Simulation summary

Formula  Case  Functional  Nearest Ir neighbour distance from the Pd solute [Å]  net atomic charge of the Pd solute (Bader) [e]  Palladium solute atomic volume from Voronoi analysis [Å3]
Pd at the Σ11 (113)[1-10] symmetric tilt grain boundary in fcc Ir  most stable site, one solute atom per 0.86 nm²  r²SCAN  2.75  0.05  15.4